* Mn2AgAl (space group P4/mmm), Cu dopant on a Mn site (Cu_Mn), dopant: Cu, 25%: DFT (PBEsol) (remark: not the ground state) electronic density of states near the Fermi level (within about 0.4 eV) 0.713 states/eV per atom, DOS spin polarization near E_F -42.79 %, total spin magnetic moment of the cell 8.634 μB, maximum atom-resolved spin moment 3.122 μB
* SnSi5 (space group P-3m1), P dopant on a Si site (P_Si) (site 3 of 5), dopant: P, 10%: r2SCAN meta-GGA electronic density of states near the Fermi level (within about 0.4 eV) 0.126 states/eV per atom
* Zr8N5 (space group P-4m2): r2SCAN meta-GGA electronic density of states near the Fermi level (within about 0.4 eV) 0.458 states/eV per atom
* TaTi2SnSe8 (space group P2/m), neutral Li interstitial, 24-atom cell: PBE+D3(BJ) electronic density of states near the Fermi level (within about 0.4 eV) 0.382 states/eV per atom
* CuSn4 (space group Ccce): SCAN electronic density of states near the Fermi level (within about 0.4 eV) 0.401 states/eV per atom
* Pt3TeSSe4 (space group Cm), I dopant on a Se site (I_Se) (site 1 of 4), sublattice concentration 1/12: rev-vdW-DF2 electronic density of states near the Fermi level (within about 0.4 eV) 0.334 states/eV per atom
* Pd5Pt3Ge4Si4 (space group Pm): r2SCAN meta-GGA electronic density of states near the Fermi level (within about 0.4 eV) 0.254 states/eV per atom
* Hf2SSe2Te (space group P3m1): DFT-LDA (remark: doubtful) electronic density of states near the Fermi level (within about 0.4 eV) 0.164 states/eV per atom
* C15 TaCo2, Mo dopant on a Ta site (Mo_Ta), dopant: Mo, 25%: r2SCAN meta-GGA electronic density of states near the Fermi level (within about 0.4 eV) 1.001 states/eV per atom, DOS spin polarization near E_F -11.67 %, maximum atom-resolved spin moment 1.550 μB
* HfTiNb2N4 (space group Pmm2), neutral vacancy on the Ti sublattice (V_Ti), periodic cell with 32 atoms: r2SCAN meta-GGA electronic density of states near the Fermi level (within about 0.4 eV) 0.360 states/eV per atom
* WC-type molybdenum monocarbide, Mn dopant on a Mo site (Mn_Mo), dopant: Mn, 25%: DFT (PBE) electronic density of states near the Fermi level (within about 0.4 eV) 0.303 states/eV per atom
* TaMoN2 (space group P-6m2): DFT (PBEsol) electronic density of states near the Fermi level (within about 0.4 eV) 0.423 states/eV per atom